Task: estimate the r²SCAN+rVV10 result for O3-CoO₂.
Answer: magnetic moment 0.00 μB per atom

Q: What does PBE give for LaRe2Si2 (space group Imma)?
A: The magnetic moment is 0.00 μB per atom.

Task: estimate the r²SCANh result for hexagonal Li₂O₂ (space group P6₃/mmc, hexagonal).
Answer: magnetic moment 0.00 μB per atom

Task: estimate the r²SCAN+rVV10 result for Cl3 Ir2 Te2 Tl1 (space group Cmcm, orthorhombic).
Answer: magnetic moment 0.00 μB per atom